Simulation summary

At the r2SCAN meta-GGA level, the (112̄3) facet of Zr₃O₂ in R3̄c, #167 shows a specific surface energy of 1.66 J/m².
According to r2SCAN meta-GGA, the (112̄0) facet of Al₂WO₆ in P3̄1m, #162 has a specific surface energy of 1.48 J/m².